Calculated properties

DFT-PBEsol gives a W substitutional on vanadium (W(V)) in VPt7Ge2 in I4/mmm (1-in-5 replacement) a density of states within about 0.4 eV of the Fermi level of 0.560 states/eV per atom, a spin polarisation near the Fermi level of 18.47 %, a net spin moment of the cell of 4.29 μB and a largest spin moment on one atom of 0.987 μB.